Computed values

Im-3m Ta(110) on C2/c SrGeO3(100), fit 3
functional: r²SCAN+rVV10 with HSE06 band edges
remark: this method failed a lab check: a barrier's change between two metals on one substrate
n-type Schottky barrier height: 0.455 eV
p-type Schottky barrier height: 4.81 eV

hexagonal Ti3Al(20-21)/orthorhombic FeAs2(010) interface
functional: r²SCAN+rVV10 with HSE06 band edges
remark: this method failed a lab check: a barrier's change between two metals on one substrate
n-type Schottky barrier height: 0.349 eV
p-type Schottky barrier height: 0.975 eV

monoclinic Nb2Se(100)/cubic VFeSb(110) interface
functional: r²SCAN+rVV10 with HSE06 band edges
remark: this method failed a lab check: a barrier's change between two metals on one substrate
n-type Schottky barrier height: 0.612 eV
p-type Schottky barrier height: 0.833 eV

cubic TiN(100)/orthorhombic Sr2In2O5(100) interface
functional: r²SCAN+rVV10 with HSE06 band edges
remark: this method failed a lab check: a barrier's change between two metals on one substrate
n-type Schottky barrier height: 1.82 eV
p-type Schottky barrier height: 0.473 eV

orthorhombic CuTe(001)/tetragonal CaGeN2(100) interface, lattice match 2
functional: r²SCAN+rVV10 with HSE06 band edges
remark: this method failed a lab check: a barrier's change between two metals on one substrate
n-type Schottky barrier height: 2.12 eV
p-type Schottky barrier height: 1.89 eV

Yb in contact with Ge(100)
functional: r²SCAN with HSE06 band edges
n-type Schottky barrier height: 0.261 eV
p-type Schottky barrier height: 0.392 eV

ML ZrSe2 on a Ga(010) electrode
functional: r²SCAN+rVV10 with HSE06 band edges
remark: this method failed a lab check: a barrier's change between two contacts, against spectra
n-type Schottky barrier height: 0.257 eV
p-type Schottky barrier height: 0.785 eV

ML phosphorene on a WSi2(110) electrode
functional: r²SCAN+rVV10 with HSE06 band edges
remark: this method failed a lab check: a barrier's change between two contacts, against spectra
n-type Schottky barrier height: 0.497 eV
p-type Schottky barrier height: 1.02 eV